Simulation summary

## molybdenum tin sulfide (Mo3SnS8) (Pmm2)
rev-vdW-DF2 results
formation energy: -0.69 eV per atom

## titanium niobium nitride (Ti2Nb3N5) (P-6m2), +1.6% equibiaxial strain in (0001)
DFT-PBE results
volume: 10.8 Å³ per atom

## barium sodium sulfide (BaNa2S2) (P-3m1)
PBE+D3(BJ) results
formation energy: -1.62 eV per atom

## silver copper tin antimonide (Ag4Cu5Sn2Sb) (Cm)
DFT-PBEsol results
volume: 16.0 Å³ per atom

## zirconium vanadium selenide (ZrVSe4) (Pc)
DFT (LDA) results
density of states within about 0.4 eV of the Fermi level: 0.388 states/eV per atom
spin polarisation near the Fermi level: 70.90 %
largest spin moment on one atom: 1.503 μB

## PtAgCu2 (P2/m), -1% biaxial strain in the (001) plane
SevenNet-0 (machine-learned potential) results
volume: 14.4 Å³ per atom

## yttrium indium nitride (Y3InN4) (Pm-3m)
DFT-PBEsol results
density: 6.503 g/cm³
mean distance to the nearest neighbour: 2.408 Å
lattice constant a: 4.816 Å
mean distance from the Y site to its 6 nearest neighbours: 2.408 Å

## silver copper chloride (AgCuCl2) (P-4m2)
PBE+D3(BJ) results
formation energy: -0.29 eV per atom

## zirconium tin selenide (ZrSnSe4) (P2/m)
PBE+D3(BJ) results
bulk modulus: 35 GPa

## Ag-Cu-Sn compound AgCu2Sn (Pmm2), -1.5% uniaxial strain parallel to [001]
PET-OMat-S (machine-learned potential) results
volume: 16.2 Å³ per atom

## barium zirconium titanium oxide (Ba3ZrTi2O9) (Pmm2), under 4 GPa
DFT-PBE results
remark: doubtful
hole mass (harmonic mean over directions): 1.273 m_e

## Al2 C1 N1 Zr4 (P-31m)
PET-OMat-S (machine-learned potential) results
shear modulus (Hill average): 84.56 GPa
Young's modulus (Hill average): 206.8 GPa
highest zone-centre vibration of the computed cell: 580.0 cm⁻¹
energy relative to the P-3m1 order: -17.10 meV/atom